Computed values

CH3CH2O on CO-precovered Mo(110) (10.7 CO/nm²), in-plane cell area 1.12 nm²
functional: RPBE//rev-vdW-DF2
remark: the same calculation in rev-vdW-DF2 missed its lab check on clean surfaces
E_f [CH4(g)/H2O(g)/H2(g) reference]: 2.64 eV
adsorption energy relative to that on the clean surface (positive = destabilized): 1.68 eV

COOH on Ru(0001) with 3.1 Me-amd nm⁻² preadsorbed, 1.59 nm² cell, Me-amd: N,N'-dimethylacetamidinate
functional: optB88-vdW//rev-vdW-DF2
remark: the same calculation in rev-vdW-DF2 missed its lab check on clean surfaces
E_f [H2O(g)/CH4(g)/H2(g) reference]: 1.12 eV

Al(CH3)F on the Al/Ru-terminated (110) surface of RuAl
functional: RPBE//rev-vdW-DF2
remark: the same calculation in rev-vdW-DF2 missed its lab check; some starts fell apart, so it may be short-lived
energy of formation from Al(s), CH4(g), HF(g) and H2(g): -1.59 eV

N(CH3)2 on Al/Co-terminated CoAl(110) with 14.3 preadsorbed Al atoms/nm², in-plane cell area 0.91 nm²
functional: RPBE//rev-vdW-DF2
remark: the same calculation in rev-vdW-DF2 missed its lab check on clean surfaces
E_f [CH4(g)/NH3(g)/H2(g) reference]: 1.29 eV
adsorption energy relative to that on the clean surface (positive = destabilized): -1.18 eV

atomic H on H-precovered Rh(211) (11.2 H/nm²), in-plane cell area 1.07 nm²
functional: rev-vdW-DF2
remark: this method missed its lab check on clean surfaces
energy of formation from H2(g): -0.45 eV
adsorption energy relative to that on the clean surface (positive = destabilized): 0.11 eV

Si(CH3)2(N(C(CH3)(NCH3))(CH3))* on Co(0001)
functional: RPBE//rev-vdW-DF2
remark: the same calculation in rev-vdW-DF2 missed its lab check
E_form using CH4, NH3, SiH4 and H2 gases as references: 6.01 eV

Cl_i point defect near the interface of a-HfO2 on a-InGaZn4O7, 3.2 Å into the amorphous InGaZn4O7 from interface 2, bonded to 3 Hf + 1 In + 1 Zn at charge +3, bonded to 2 Zn at charge -1, Fermi level at the VBM of amorphous InGaZn4O7, against Cl2 molecules
functional: HSE06 hybrid DFT
remark: one site in one model; not converged with the cell's size; not checked against measurements
E_f (q = +1): 0.27 eV

atomic Co adsorbed on Co/Si-terminated CoSi(100) precovered with 12.8 Si per nm², 1.17 nm² cell
functional: optB88-vdW//rev-vdW-DF2
remark: the same calculation in rev-vdW-DF2 missed its lab check on clean surfaces; the surface itself rearranges
formation energy with solid elemental Co as reference: -0.18 eV
adsorption energy relative to that on the clean surface (positive = destabilized): -1.26 eV

atomic Mo adsorbed on Si-terminated Mo3Si(110) precovered with 17.7 Si per nm², 1.35 nm² cell
functional: RPBE//rev-vdW-DF2
remark: the same calculation in rev-vdW-DF2 missed its lab check on clean surfaces; the surface itself rearranges; an adsorbed state may be short-lived; the search may have missed a lower arrangement of the layer
formation energy with solid elemental Mo as reference: 0.40 eV
adsorption energy relative to that on the clean surface (positive = destabilized): -0.70 eV

OH on CO-precovered Ir(111) (7.8 CO/nm²), in-plane cell area 1.03 nm²
functional: RPBE//rev-vdW-DF2
remark: the same calculation in rev-vdW-DF2 missed its lab check on clean surfaces
E_form using H2O gas and H2 gas as references: 1.06 eV
adsorption energy relative to that on the clean surface (positive = destabilized): 0.39 eV

Ta(CH3)3(NH2)Cl2 adsorbed on N-terminated ε-TaN(10-11)
functional: rev-vdW-DF2
remark: this method missed its lab check; a bond is so stretched that an adsorbate may be little more than its pieces; a pose with a barely broken bond is lower; some starts fell apart, so it may be short-lived
formation energy E_f with respect to solid tantalum and gaseous CH4, HCl, NH3 and H2: -2.77 eV

CHCHC adsorbed on Al/Cu-terminated η2-CuAl(001) (axes b < c < a)
functional: RPBE//rev-vdW-DF2
remark: the same calculation in rev-vdW-DF2 missed its lab check
E_form using CH4 gas and H2 gas as references: 5.32 eV